SrNiF$_{6}$ in R-3m, #166 | r2SCAN | magnetic moment per atom: 0.0 μB per atom
K$_{3}$Cl$_{2}$F$_{5}$ in P-3m1, #164 | DD-RSH-CAM | calculated VBM–CBM gap: 9.4 eV